Crystal; Symmetry; System; Method; Remark; Defect formation energy [eV]
TiHg2Cd; P4/mmm; neutral Cd vacancy, 32-atom cell, from the pure elements; SOGGA; doubtful: it includes the strain energy of another functional's geometry; 1.4
Ta2NbN3; P63/mmc, #194; neutral tantalum-site vacancy, 48-atom cell, from the pure elements; HSE06 hybrid DFT; doubtful: it includes the strain energy of another functional's geometry; 3.1
Ge11Si; R3, #146; neutral germanium-site vacancy (site 6 of 7), 48-atom cell, Si-rich; HSE06 hybrid DFT; doubtful: it includes the strain energy of another functional's geometry; 3.3
La6SnBi; P4/mmm; neutral La vacancy (next to 4 Bi and 8 La), 32-atom cell, from the pure elements; r2SCAN+SOC; doubtful: it includes the strain energy of another functional's geometry; 0.8
Hf3Zr2Se6Te4; P3m1; neutral Zr vacancy (site 2 of 2), 45-atom cell, from the pure elements; r2SCAN+D3(BJ)+SOC; doubtful: it includes the strain energy of another functional's geometry; 5.1
Pd2CuSn; P4/mmm, #123; neutral copper-site vacancy, 32-atom cell, from the pure elements; SevenNet-0 (machine-learned potential); -; 0.2
Mg13Co; C2/m, #12; neutral magnesium-site vacancy (site 2 of 5), 28-atom cell, Mg-rich; DFT-LDA; doubtful: it includes the strain energy of another functional's geometry; 1.0
Y4BiAs2Se; P2/m, #10; neutral arsenic-site vacancy (site 2 of 2), 32-atom cell, from the pure elements; r2SCAN meta-GGA; -; 4.5